Calculated properties

Task: estimate the HSE12s result for In$_{4}$Bi(001) surface in C2/m (11.0 Å thin film).
Answer: electronic DOS in a window of about ±0.2 eV centered on the Fermi energy 0.520 states/eV per atom

Task: estimate the LDA result for the (010) surface of InSbTe4 in C2/m (8.6 Å film).
Answer: electronic DOS in a window of about ±0.2 eV centered on the Fermi energy 0.573 states/eV per atom

Q: What does r2SCAN give for a substitutional Fe impurity at the Si site in chalcopyrite cadmium silicon arsenide (25% Fe substitution)?
A: The cell spin magnetic moment is 4 μ_B and the maximum local spin moment is 3.340 μ_B.

Task: estimate the HSE06 result for Ag$_{3}$TiF$_{7}$ in R3m.
Answer: calculated largest spacing between adjacent energy levels near the Fermi level 3.361 eV and calculated energy of the lowest unoccupied state relative to the highest occupied state 3.361 eV

Q: What does HISS give for Ti7CN6 in C2/m?
A: The electronic DOS in a window of about ±0.4 eV centered on the Fermi energy is 0.306 states/eV per atom.

Task: estimate the r²SCAN+rVV10 result for NaMnCl3 in R-3.
Answer: maximum local spin moment 4.584 μ_B

Q: What does HSE06 give for a neutral Pt-on-Si antisite in LaPt2ZnSi in P4/nmm (30-atom cell)?
A: The electronic DOS in a window of about ±0.4 eV centered on the Fermi energy is 0.491 states/eV per atom.

Task: estimate the LDA result for the (110) surface of Al2PSb in I-42d (8.2 Å film).
Answer: electron affinity 4.49 eV

Q: What does rVV10 give for a substitutional Br impurity at the Se site (site 2 of 3) in ordered PtSe$_{1.2}$Te$_{0.8}$ in P$\bar{1}$ (substituted fraction x = 1/12)?
A: The unit cell dimension a is 3.960 Å, the cell parameter along the b axis is 6.661 Å, the unit-cell parameter c is 14.58 Å, the average nearest-neighbor distance at the 3-coordinate dopant site is 2.735 Å and the ΔV/V (per-atom volumes) is 0.846 %.

Q: What does PET-OMat-S (machine-learned potential) give for Zr$_{2}$Ti$_{2}$CuAg in P4mm?
A: The cell volume per atom is 18.4 A^3/atom.

Task: estimate the HSE06 result for the (110) surface of Ta2MoPd in P4/mmm (4.6 Å film) (remark: doubtful: it includes the strain energy of another functional's geometry).
Answer: γ$_{surf}$ 2.30 J/m²

Q: What does r²SCAN+D3(BJ) give for a 2D form of ordered In$_{0.25}$Ga$_{0.75}$Te$_{0.5}$Se$_{0.5}$ in Cm (1L)?
A: The calculated minimum direct band gap is 1.185 eV.

Task: estimate the HSEsol result for a 2D form of ZrPtSe$_{2}$Te$_{2}$ in Cm (1L) (remark: doubtful).
Answer: electron affinity 4.60 eV

Q: What does PBEsol give for Zr4TiZn in P4/mmm?
A: The elastic stiffness c33 is 132.2 GPa, the elastic stiffness c44 is 45.00 GPa, the Hill-averaged Poisson ratio is 0.353, the polycrystalline longitudinal sound velocity is 4.703 km/s, the v$_{t}$ (polycrystal) is 2.239 km/s and the Debye temperature (elastic) is 276.7 K.

Task: estimate the PBEsol result for the neutral Nb vacancy (site 1 of 2) in a sheet of SnTiNb$_{2}$S$_{8}$ (36 atoms per supercell).
Answer: electronic DOS in a window of about ±0.4 eV centered on the Fermi energy 0.248 states/eV per atom

Q: What does HISS give for V$_{2}$Pt$_{3}$Se$_{5}$Te$_{5}$ in Cm?
A: The maximum local spin moment is 1.835 μ_B.